Task: estimate the PET-OMAD-S (machine-learned potential) result for Bi1 Ca4 Cl1 S2 (I4/mmm).
Answer: incompressibility 47 GPa

Q: What does LDA give for Cr2 Ru1 (Fd-3m) (at 4.5 GPa)?
A: The density of states N(E) averaged over approximately EF ± 0.2 eV is 0.716 states/eV per atom.